DFT results

* ScAl3S4F4 in P3m1, on the lattice of Al3GaS4F4: rVV10 elastic tensor component C13 29.57 GPa, elastic tensor component C33 36.75 GPa, elastic tensor component C44 9.31 GPa, Poisson's ratio (Voigt–Reuss–Hill average) 0.348
* Ca2Al2Se5 in P-3m1: r2SCAN+D3(BJ) elastic tensor component C13 16.65 GPa, elastic tensor component C33 50.43 GPa, elastic tensor component C44 14.96 GPa, Poisson's ratio (Voigt–Reuss–Hill average) 0.266
* HfIr in P4/mmm: DFT-LDA elastic tensor component C13 204.8 GPa, elastic tensor component C33 357.5 GPa, elastic tensor component C44 73.14 GPa, Poisson's ratio (Voigt–Reuss–Hill average) 0.367, longitudinal wave velocity of the polycrystalline aggregate 4.211 km/s, speed of sound (shear waves, polycrystal) 1.927 km/s
* Mg4Zn2S3Te3 in P3m1, on the lattice of Cd4Zn2S3Te3: GGA-PBEsol elastic tensor component C13 22.67 GPa, elastic tensor component C33 74.64 GPa, elastic tensor component C44 14.38 GPa, Poisson's ratio (Voigt–Reuss–Hill average) 0.304, longitudinal wave velocity of the polycrystalline aggregate 4.276 km/s, speed of sound (shear waves, polycrystal) 2.267 km/s
* TaCr2AlC2 in P63/mmc: HSE06 hybrid DFT elastic tensor component C13 58.11 GPa, elastic tensor component C33 296.5 GPa, elastic tensor component C44 113.7 GPa, maximum atom-resolved spin moment 2.345 μB, Poisson's ratio (Voigt–Reuss–Hill average) 0.193, longitudinal wave velocity of the polycrystalline aggregate 6.521 km/s
* MgSc2SiN4 in I-42m: GGA-PBEsol elastic tensor component C13 139.8 GPa, elastic tensor component C33 180.4 GPa, elastic tensor component C44 77.02 GPa, Poisson's ratio (Voigt–Reuss–Hill average) 0.346, longitudinal wave velocity of the polycrystalline aggregate 8.307 km/s, speed of sound (shear waves, polycrystal) 4.027 km/s
* LiLaTe2 in R-3m: AM05 elastic tensor component C13 21.37 GPa, elastic tensor component C33 48.04 GPa, elastic tensor component C44 18.28 GPa, Poisson's ratio (Voigt–Reuss–Hill average) 0.261, longitudinal wave velocity of the polycrystalline aggregate 3.304 km/s, speed of sound (shear waves, polycrystal) 1.878 km/s
* Cs3Ag2I in P4/mmm: vdW-DF2 elastic tensor component C13 5.36 GPa, elastic tensor component C33 17.82 GPa, elastic tensor component C44 5.25 GPa, Poisson's ratio (Voigt–Reuss–Hill average) 0.253, longitudinal wave velocity of the polycrystalline aggregate 2.053 km/s, speed of sound (shear waves, polycrystal) 1.181 km/s
* BeCdGeO4 in I-4: HSE06 hybrid DFT elastic tensor component C13 81.07 GPa, elastic tensor component C33 113.9 GPa, elastic tensor component C44 60.18 GPa, Poisson's ratio (Voigt–Reuss–Hill average) 0.295, longitudinal wave velocity of the polycrystalline aggregate 5.933 km/s, speed of sound (shear waves, polycrystal) 3.197 km/s
* niobium carbide (NbC) in P-6m2: HSE06 hybrid DFT elastic tensor component C13 136.3 GPa, elastic tensor component C33 775.2 GPa, elastic tensor component C44 34.11 GPa, Poisson's ratio (Voigt–Reuss–Hill average) 0.347; vs observed: NbC (Fm-3m): Poisson's ratio 0.229
* BeGa2SiN4 in I-42m: GGA-PBEsol elastic tensor component C13 154.2 GPa, elastic tensor component C33 324.8 GPa, elastic tensor component C44 180.8 GPa, Poisson's ratio (Voigt–Reuss–Hill average) 0.238, longitudinal wave velocity of the polycrystalline aggregate 8.791 km/s, speed of sound (shear waves, polycrystal) 5.158 km/s
* LiIrS2 in P-3m1: DFT-LDA elastic tensor component C13 41.38 GPa, elastic tensor component C33 93.47 GPa, elastic tensor component C44 34.83 GPa, Poisson's ratio (Voigt–Reuss–Hill average) 0.259, longitudinal wave velocity of the polycrystalline aggregate 4.542 km/s, speed of sound (shear waves, polycrystal) 2.589 km/s